DFT results

At the ωB97X-D3(BJ) level, the transition state of the gas-phase ligand exchange IrF6 + TiCl4 → IrClF5 + TiCl3F (quartet path) shows a breaking Ir–F bond length of 2.92 Å, a MBO(Ir–F) for the breaking bond of 0.06, a breaking Ti–Cl bond length of 2.46 Å, a MBO(Ti–Cl) for the breaking bond of 0.58, a distance between the Ir and Cl atoms of the bond being made of 3.40 Å and a forming-bond Ir-Cl Mayer BO of 0.09.
At the ωB97X-D3(BJ) level, the pre-reactive complex in the gas-phase insertion reaction of IrF6 with SiCl2 to give Ir(SiCl2F)F5 (multiplicity = 4) shows a d(Ir–F) for the bond broken by the reaction of 2.10 Å, an Ir–F Mayer BO (bond cleaved in the reaction) of 0.29, an Ir-Si bond distance (bond that forms during the reaction) of 3.26 Å, a MBO(Ir–Si) for the bond formed during the reaction of 0.00, a Si-F bond distance (bond that forms during the reaction) of 1.71 Å and a MBO(Si–F) for the bond formed during the reaction of 0.78.
According to ωB97X-D3(BJ), gaseous IrF2⁻ (triplet, anion of: iridium difluoride) has a centre-to-ligand Ir–F distance of 1.901 Å and a F–Ir–F angle of 180 degrees.
At the ωB97X-D3(BJ) level, the protolytic elimination of HF from IrF6 + HI to form IrF5I in the gas phase shows a length of the reacting Ir–F bond in the first reactant of 1.83 Å, a Mayer bond order of the reacting Ir-F bond in the first reactant of 0.96, a q_Hirshfeld(Ir) in the first reactant of 0.87 e, a length of the reacting H–I bond in the second reactant of 1.61 Å and a second-reactant Mayer bond order for the H–I bond that undergoes reaction of 0.99.